Simulation summary

Within DFT-r2SCAN, neutral interstitial argon (Ar<sub>i</sub>) in Ba<sub>6</sub>HfO<sub>8</sub> in Fm-3m, cubic (30-atom simulation cell, with respect to the elemental phases) is found to have a formation energy of 0.19 eV.
Within DFT-HSE06, a neutral molybdenum vacancy (VMo) in dimolybdenum carbide (Mo<sub>2</sub>C) in Pnnm, orthorhombic (supercell size: 24 atoms, chemical potential limit: Mo-rich) (remark: doubtful: it includes the strain energy of another functional's geometry) is found to have a formation energy of 2.94 eV.